Calculated properties

Calculations on a neutral Be vacancy in KBe2BO3F2 in R32 (36-atom cell) with PBEsol yield a net magnetic moment of the simulation cell (spin only) of 1.999 Bohr magnetons and a largest single-site spin moment (m_max) of 0.520 Bohr magnetons.

Calculations on Sn₂CuAu in R3 with revPBE yield a near-Fermi-level density of states (DOS, window half-width ≈ 0.4 eV) of 0.358 states/eV per atom.

Calculations on a thin film exposing the (110) face of PtNi (about 8 Å thick ({100} on the underlying cubic axes)) with PBEsol yield a calculated electronic band gap of 0.0 eV.

Calculations on the HfN(101̄0) surface in P6₃/mmc (8.1 Å film) with r2SCAN yield an electron work function of 3.9 eV. Experiment gives HfN (Fm-3m) a work function of 3.7 eV.